Simulation summary

## Zn3Cd2S4Se (R3m)
Stillinger-Weber (force field) results
bulk modulus: 76 GPa

## theta-Al2O3
DFT-LDA results
computed band gap: 4.55 eV
measured: band gap 7.4 eV (θ)